DFT results

Formula	Symmetry	Theory	Result
Sc2Pt3AuSi4	P-4m2	r2SCAN	electrons per atom (filled shells, Sc 3d) 1.9; band centre from the Fermi level (filled shells, Sc 3d) -2.10 eV; electrons per atom (filled shells, Pt 5d) 9.0; band centre from the Fermi level (filled shells, Pt 5d) -4.80 eV; electrons per atom (filled shells, Au 5d) 9.5; band centre from the Fermi level (filled shells, Au 5d) -6.00 eV
tetragonal Cu2InPt9	P4/mmm	r2SCAN	electrons per atom (filled shells, Pt 5d) 9.0; band centre from the Fermi level (filled shells, Pt 5d) -3.37 eV; electrons per atom (filled shells, Cu 3d) 9.7; band centre from the Fermi level (filled shells, Cu 3d) -2.37 eV; electrons per atom (filled shells, In 5s) 1.1; band centre from the Fermi level (filled shells, In 5s) -7.12 eV
tetragonal Mg4Pt15Sn	P4/mmm	r2SCAN	electrons per atom (filled shells, Pt 5d) 9.1; band centre from the Fermi level (filled shells, Pt 5d) -3.32 eV; electrons per atom (filled shells, Sn 5s) 1.5; band centre from the Fermi level (filled shells, Sn 5s) -7.77 eV; electrons per atom (filled shells, Sn 5p) 2.5; band centre from the Fermi level (filled shells, Sn 5p) -5.21 eV
tetragonal As2Hf	P4/nmm	r2SCAN	electrons per atom (filled shells, Hf 5d) 3.0; band centre from the Fermi level (filled shells, Hf 5d) -3.29 eV; electrons per atom (filled shells, As 4s) 1.6; band centre from the Fermi level (filled shells, As 4s) -11.09 eV; electrons per atom (filled shells, As 4p) 3.5; band centre from the Fermi level (filled shells, As 4p) -3.50 eV
orthorhombic LuO3Sc	Pnma	r2SCAN	electrons per atom (filled shells, O 2p) 5.0; band centre from the valence band top (filled shells, O 2p) -1.76 eV
hexagonal Ca3NSb	P6_3/mmc	r2SCAN	electrons per atom (filled shells, Sb 5s) 1.8; band centre from the valence band top (filled shells, Sb 5s) -8.76 eV; electrons per atom (filled shells, Sb 5p) 4.9; band centre from the valence band top (filled shells, Sb 5p) -1.90 eV; electrons per atom (filled shells, N 2p) 4.9; band centre from the valence band top (filled shells, N 2p) -1.89 eV
tetragonal GaNbZr2	P4/mmm	r2SCAN	electrons per atom (filled shells, Ga 4p) 2.4; band centre from the Fermi level (filled shells, Ga 4p) -2.35 eV
cubic Cl6H8N2Sn	Fm-3m	r2SCAN+rVV10	electrons per atom (filled shells, Sn 5p) 1.1; band centre from the valence band top (filled shells, Sn 5p) -3.12 eV; electrons per atom (filled shells, Cl 3p) 5.5; band centre from the valence band top (filled shells, Cl 3p) -1.31 eV
Sr6PtAg5	Cmmm	r2SCAN	electrons per atom (filled shells, Pt 5d) 9.5; band centre from the Fermi level (filled shells, Pt 5d) -2.67 eV; electrons per atom (filled shells, Ag 4d) 9.9; band centre from the Fermi level (filled shells, Ag 4d) -5.01 eV
trigonal MnSbTe	P3m1	r2SCAN+rVV10	electrons per atom (filled shells, Mn 3d) 5.6; band centre from the Fermi level (filled shells, Mn 3d) -3.02 eV; electrons per atom (filled shells, Sb 5s) 1.8; band centre from the Fermi level (filled shells, Sb 5s) -8.92 eV; electrons per atom (filled shells, Sb 5p) 3.4; band centre from the Fermi level (filled shells, Sb 5p) -2.43 eV
monoclinic C6I17Nd12	C2/c	r2SCAN+rVV10	electrons per atom (filled shells, Nd 5d) 2.1; electrons per atom (filled shells, C 2p) 3.1; electrons per atom (filled shells, I 5p) 5.3; band centre from the valence band top (filled shells, I 5p) -3.93 eV
monoclinic AgK3Np2Se6	C2/m	r2SCAN+rVV10	electrons per atom (filled shells, K 3p) 6.0; band centre from the valence band top (filled shells, K 3p) -13.55 eV; electrons per atom (filled shells, Ag 4d) 9.9; band centre from the valence band top (filled shells, Ag 4d) -2.83 eV; electrons per atom (filled shells, Np 6d) 2.3; electrons per atom (filled shells, Np 5f) 3.9
monoclinic AlLaSe2	Pm	r2SCAN	electrons per atom (filled shells, La 5d) 2.0; electrons per atom (filled shells, La 4f) 0.2; band centre from the valence band top (filled shells, La 4f) -2.18 eV; electrons per atom (filled shells, Al 3p) 1.6; electrons per atom (filled shells, Se 4p) 4.5; band centre from the valence band top (filled shells, Se 4p) -3.80 eV
monoclinic As4FeMn3	P2/m	r2SCAN	electrons per atom (filled shells, As 4p) 3.9; band centre from the Fermi level (filled shells, As 4p) -3.74 eV
tetragonal Ge10Rh4Tb5	P4/mbm	r2SCAN	electrons per atom (filled shells, Ge 4p) 2.7; band centre from the Fermi level (filled shells, Ge 4p) -3.12 eV
orthorhombic GeNaO3Rb	Pna2_1	r2SCAN	electrons per atom (filled shells, Rb 4p) 6.0; band centre from the valence band top (filled shells, Rb 4p) -9.12 eV; electrons per atom (filled shells, Ge 4s) 0.6; band centre from the valence band top (filled shells, Ge 4s) -6.57 eV; electrons per atom (filled shells, Ge 4p) 1.0; band centre from the valence band top (filled shells, Ge 4p) -3.45 eV
orthorhombic AgAuSr	Pnma	r2SCAN	electrons per atom (filled shells, Ag 4d) 9.9; band centre from the Fermi level (filled shells, Ag 4d) -4.89 eV; electrons per atom (filled shells, Au 5d) 9.8; band centre from the Fermi level (filled shells, Au 5d) -4.55 eV
Ac2RuO5	I4/m	r2SCAN	electrons per atom (filled shells, O 2p) 4.7; band centre from the valence band top (filled shells, O 2p) -2.40 eV
tetragonal AgLa2Pd9	P4/mmm	r2SCAN	electrons per atom (filled shells, Ag 4d) 9.8; band centre from the Fermi level (filled shells, Ag 4d) -4.19 eV
orthorhombic MoPtRhRu	Pmmm	r2SCAN	electrons per atom (filled shells, Mo 4d) 5.1; band centre from the Fermi level (filled shells, Mo 4d) -3.49 eV; electrons per atom (filled shells, Ru 4d) 7.2; band centre from the Fermi level (filled shells, Ru 4d) -3.05 eV; electrons per atom (filled shells, Rh 4d) 8.2; band centre from the Fermi level (filled shells, Rh 4d) -3.42 eV
orthorhombic Ba2GeN	Pnma	r2SCAN+rVV10	electrons per atom (filled shells, N 2p) 4.4; band centre from the Fermi level (filled shells, N 2p) -2.51 eV
rhombohedral Ba2Ir3O12Pd	R-3m	r2SCAN	electrons per atom (filled shells, O 2p) 4.9; band centre from the Fermi level (filled shells, O 2p) -3.75 eV
orthorhombic BaIn2Rh2	Fddd	r2SCAN	electrons per atom (filled shells, Ba 5p) 5.9; band centre from the Fermi level (filled shells, Ba 5p) -13.67 eV; electrons per atom (filled shells, Rh 4d) 8.6; band centre from the Fermi level (filled shells, Rh 4d) -1.96 eV; electrons per atom (filled shells, In 5s) 1.3; band centre from the Fermi level (filled shells, In 5s) -5.78 eV
orthorhombic AsTi2Zr	Cmcm	r2SCAN	electrons per atom (filled shells, Zr 4d) 3.2; band centre from the Fermi level (filled shells, Zr 4d) -1.54 eV; electrons per atom (filled shells, Ti 3d) 2.9; band centre from the Fermi level (filled shells, Ti 3d) -1.28 eV; electrons per atom (filled shells, As 4s) 1.5; band centre from the Fermi level (filled shells, As 4s) -11.96 eV